DFT results

compound, case, theory, result
gaseous SnF4(PMe3), -, PBE0-D3(BJ), "closest Sn-F separation between the central atom and its ligands 1.897 Å; longest Sn–F coordination distance at the Sn center 1.933 Å; R(Sn-P), central atom-ligand 2.578 Å; intrinsic atomic orbital charge on the central Sn 1.96 e; atoms-in-molecules (AIM) charge of the central Sn atom 2.56 e"
gaseous SnF4(NMe3), name: tetrafluoro(trimethylamine)tin, ωB97X-D3(BJ), min. Sn-F distance (centre to ligand) 1.901 Å; maximum centre-to-ligand Sn–F distance 1.917 Å; d(Sn–N) 2.243 Å; smallest fluorine–tin–fluorine angle 96 deg; θ_max(F–Sn–F) 119 deg; θ_min(F–Sn–N) 84 deg